Simulation summary

amorphous In-Ga-Zn oxide (In:Ga:Zn = 2:1:3), O atom (neighbours Zn at 1.90 Å (which has 2 O), Zn at 1.96 Å (4 O), Zn at 2.03 Å (5 O), Zn at 2.08 Å (4 O); 2.83 Å from the defect) at an O vacancy (charge 0; the missing O was bonded to 1 In and 2 Zn; nearest metals Zn at 1.2 Å, In at 1.8 Å, Zn at 2.5 Å, Zn at 3.3 Å and Zn at 3.3 Å)
functional: r²SCAN
remark: not checked against measurements; a learned potential made the glass; with the core hole its sign may differ
O 1s binding energy shift without final-state effects, relative to the O average in the defect-free film: 0.38 eV
O 1s binding energy shift in the initial-state approximation, relative to the same atom without the defect: 0.51 eV